Computed values

HSE06, as a correction to r2SCAN+rVV10 predicts that the (001) surface of La2MgSiN4 (space group P21/m) has a HSE06 ionization potential of the most stable surface of 3.16 eV and an electron affinity χ calculated with HSE06 of 1.33 eV. HSE06, as a correction to r2SCAN+rVV10 predicts that the (110) surface of NiSc2RuTe2 (space group I-42d) has a HSE06 ionization potential of the most stable surface of 3.47 eV and an electron affinity χ calculated with HSE06 of 2.76 eV. HSE06, as a correction to r2SCAN+rVV10 predicts that the (001) surface of Cd5(SH)2S3Br2 (space group P21/m) has a HSE06 ionization potential of the most stable surface of 7.79 eV and an electron affinity χ calculated with HSE06 of 5.75 eV. HSE06, as a correction to r2SCAN+rVV10 predicts that a (132) slab of tetragonal BeCd4S5 (space group I-4) has a HSE06 ionization potential of the most stable surface of 6.75 eV and an electron affinity χ calculated with HSE06 of 4.11 eV. HSE06, as a correction to r2SCAN+rVV10 gives the (001) surface of LiCdZnInS4 (space group P2/m) a HSE06 ionization potential of the most stable surface of 7.18 eV and an electron affinity χ calculated with HSE06 of 4.61 eV. HSE06, as a correction to r2SCAN+rVV10 predicts that the (001) surface of Zn3GaS4Cl (space group P-4) has a HSE06 ionization potential of the most stable surface of 8.75 eV and an electron affinity χ calculated with HSE06 of 5.61 eV. HSE06, with the vacuum from r2SCAN+rVV10 gives the (100) surface of Tl2BaSiS4 (space group P21/c) a HSE06 ionization potential of the most stable surface of 5.44 eV. HSE06, as a correction to r2SCAN predicts that a (110) slab of orthorhombic MgO2Rb2 (space group Ibam) (remark: about 1.0 eV more on a face of like energy) has a HSE06 ionization potential of the most stable surface of 2.07 eV and an electron affinity χ calculated with HSE06 of -1.84 eV. HSE06, with the vacuum from r2SCAN predicts that a (010) slab of monazite lanthanum phosphate has a HSE06 ionization potential of the most stable surface of 8.15 eV and an electron affinity χ calculated with HSE06 of 0.67 eV. HSE06, as a correction to r2SCAN+rVV10 gives a (001) slab of monoclinic Cd7ClHOS6Se2Zn2 (space group P21/m) a HSE06 ionization potential of the most stable surface of 7.40 eV. HSE06, as a correction to r2SCAN+rVV10 predicts that the (0001) surface of ScO(OH) (space group R-3m) has a HSE06 ionization potential of the most stable surface of 5.00 eV and an electron affinity χ calculated with HSE06 of -1.13 eV. HSE06, as a correction to r2SCAN predicts that a (011) slab of monoclinic Cs2LaNO11Th5 (space group Pm) (remark: a learned potential puts a cut that couldn't be used 0.59 J/m² lower) has a HSE06 ionization potential of the most stable surface of 4.01 eV and an electron affinity χ calculated with HSE06 of 0.87 eV. HSE06, as a correction to r2SCAN+rVV10 predicts that a (010) slab of orthorhombic BrCd5ClH2S5 (space group Cmc21) has a HSE06 ionization potential of the most stable surface of 6.81 eV and an electron affinity χ calculated with HSE06 of 3.92 eV. HSE06, as a correction to r2SCAN+rVV10 predicts that a (001) slab of monoclinic CdInLiS3 (space group C2/m) has a HSE06 ionization potential of the most stable surface of 7.07 eV and an electron affinity χ calculated with HSE06 of 4.65 eV. HSE06, as a correction to r2SCAN+rVV10 gives a (0001) slab of rhombohedral P2S6Sn (space group R3) a HSE06 ionization potential of the most stable surface of 6.85 eV and an electron affinity χ calculated with HSE06 of 4.55 eV. HSE06, as a correction to r2SCAN+rVV10 predicts that a (001) slab of monoclinic CdLi2S4Sn (space group C2) has a HSE06 ionization potential of the most stable surface of 7.34 eV and an electron affinity χ calculated with HSE06 of 4.45 eV. HSE06, with the vacuum from r2SCAN predicts that the (001) surface of RaBa3SrO(O2)4 (space group P4/nmm) has a HSE06 ionization potential of the most stable surface of 5.11 eV. HSE06, as a correction to r2SCAN gives the (0001) surface of Rb3DySc2O6 (space group P63/mcm) (remark: 4f levels left out) a HSE06 ionization potential of the most stable surface of 1.73 eV and an electron affinity χ calculated with HSE06 of -3.40 eV. HSE06, as a correction to r2SCAN+rVV10 gives a (110) slab of tetragonal ordered Mg0.5Cd0.5Te (space group I-42d) a HSE06 ionization potential of the most stable surface of 6.08 eV and an electron affinity χ calculated with HSE06 of 3.49 eV. HSE06, as a correction to r2SCAN+rVV10 gives the (001) surface of Ge7Se12Cl4 (space group P-4) a HSE06 ionization potential of the most stable surface of 7.01 eV and an electron affinity χ calculated with HSE06 of 4.45 eV. HSE06, as a correction to r2SCAN+rVV10 gives a (001) slab of monoclinic BeCd2InLiMgS6 (space group P2/m) a HSE06 ionization potential of the most stable surface of 7.44 eV and an electron affinity χ calculated with HSE06 of 4.57 eV. HSE06, as a correction to r2SCAN+rVV10 gives a (11-20) slab of trigonal CdClHHgS3Zn (space group P3m1) a HSE06 ionization potential of the most stable surface of 6.22 eV and an electron affinity χ calculated with HSE06 of 4.35 eV. HSE06, as a correction to r2SCAN+rVV10 predicts that the (001) surface of Ge3Se5F2 (space group P21) has a HSE06 ionization potential of the most stable surface of 7.63 eV and an electron affinity χ calculated with HSE06 of 5.34 eV. HSE06, as a correction to r2SCAN+rVV10 predicts that the (110) surface of LiCd2AlTe4 (space group Pmn21) has a HSE06 ionization potential of the most stable surface of 5.88 eV and an electron affinity χ calculated with HSE06 of 3.40 eV. HSE06, as a correction to r2SCAN+rVV10 predicts that a (100) slab of tetragonal AlHgInS4 (space group I-4) (remark: a learned potential puts a cut that couldn't be used 0.06 J/m² lower) has a HSE06 ionization potential of the most stable surface of 7.52 eV and an electron affinity χ calculated with HSE06 of 4.71 eV. HSE06, as a correction to r2SCAN+rVV10 predicts that a (100) slab of monoclinic In7P8S32Tl (space group P2) has a HSE06 ionization potential of the most stable surface of 7.22 eV and an electron affinity χ calculated with HSE06 of 4.31 eV. HSE06, as a correction to r2SCAN+rVV10 gives a (001) slab of monoclinic CdClHSe4Zn3 (space group P21/m) (remark: about 1.1 eV less on a face of like energy) a HSE06 ionization potential of the most stable surface of 7.19 eV and an electron affinity χ calculated with HSE06 of 4.58 eV. HSE06, as a correction to r2SCAN predicts that a (01-12) slab of rhombohedral Li6LuN3 (space group R-3m) has a HSE06 ionization potential of the most stable surface of 2.88 eV and an electron affinity χ calculated with HSE06 of 1.37 eV. HSE06, as a correction to r2SCAN predicts that a (01-1) slab of triclinic Al3KMgN4 (space group P-1) has a HSE06 ionization potential of the most stable surface of 3.49 eV and an electron affinity χ calculated with HSE06 of -1.04 eV. HSE06, as a correction to r2SCAN+rVV10 predicts that a (010) slab of triclinic Ac7Ga3N12ThZn (space group P-1) has a HSE06 ionization potential of the most stable surface of 3.89 eV and an electron affinity χ calculated with HSE06 of 1.11 eV. HSE06, with the vacuum from r2SCAN gives a (001) slab of tetragonal Cl2O5Sc2Sr3 (space group I4/mmm) a HSE06 ionization potential of the most stable surface of 6.71 eV and an electron affinity χ calculated with HSE06 of 0.93 eV. HSE06, as a correction to r2SCAN+rVV10 gives a (110) slab of orthorhombic Cs7SbTe2 (space group Cmc21) a HSE06 ionization potential of the most stable surface of 1.74 eV and an electron affinity χ calculated with HSE06 of 1.27 eV.